First-principles data

HSE06 gives silver aluminum selenide in P4_2/m, tetragonal an elastic constant C33 of 42.62 GPa, an elastic constant C44 of 1.93 GPa, a Poisson's ratio (Hill average) of 0.227, a longitudinal speed of sound in a polycrystal of 1.796 km/s, a transverse speed of sound in a polycrystal of 1.067 km/s and an elastic Debye temperature of 110.2 K.

SevenNet-0 (machine-learned potential) predicts that Zr5Ni2Au in P-4m2, tetragonal has a formation energy of -0.22 eV per atom.

PBEsol predicts that TaAg in Cmme, orthorhombic has a density of states within about 0.2 eV of the Fermi level of 0.689 states/eV per atom, a mean Fermi velocity of 4.632 10⁵ m/s, a shear modulus (Hill average) of 46.11 GPa, a Young's modulus (Hill average) of 126.2 GPa, a Poisson's ratio (Hill average) of 0.368 and a longitudinal speed of sound in a polycrystal of 3.965 km/s.

PBEsol gives NaHTe in P2_1/m, monoclinic (remark: without LO-TO splitting) a highest zone-center phonon frequency of 1945 cm⁻¹.

PET-OMAD-S (machine-learned potential) predicts that D022 niobium trialuminide in I4/mmm, tetragonal has a formation energy of -0.42 eV per atom.

r2SCAN predicts that LaTa2Ge2 in I4/mmm (+1.5% biaxial strain in the (100) plane, other dimensions held) has a density of states within about 0.2 eV of the Fermi level of 0.304 states/eV per atom, an energy relative to the unstrained cell of 7.291 meV/atom and a mean in-plane stress, positive in tension of 3.715 GPa.

AFQMC predicts that CS2 in P42/mnm has a cohesive energy of 4.168 eV/atom.

optB88-vdW predicts that V2AlO6 in C2/m, monoclinic (on the lattice of V2InO6) has a net magnetic moment of 0.11 μB per atom.